Calculated properties

r2SCAN gives a SrYScTe$_4$(001) slab [Pnma] a specific surface energy of 0.50 J m-2.
r2SCAN gives the (110) surface of GdV2O4 [I41/amd] a specific surface energy of 1.57 J m-2.
r2SCAN+U gives the (12-2) surface of MgNiAs2O7 [P21/c] a specific surface energy of 0.93 J m-2.
r2SCAN+rVV10 predicts that a Ti$_3$Cu$_2$O(100) slab [P4$_1$32] has a specific surface energy of 2.34 J m-2.
r2SCAN gives a PrZnGa$_3$(100) slab [I4mm] a specific surface energy of 0.89 J m-2.
r2SCAN predicts that a Gd$_3$CuO$_6$(2$\bar{1}$1) slab [P$\bar{1}$] has a specific surface energy of 0.90 J m-2.
r2SCAN+rVV10 predicts that an InSbSe(101) slab [Pnma] has a specific surface energy of 0.30 J m-2.
r2SCAN predicts that a SrNb$_2$Sb$_2$O$_9$(101) slab [I4/mmm] (remark: perhaps lowered by a distortion) has a specific surface energy of 0.47 J m-2.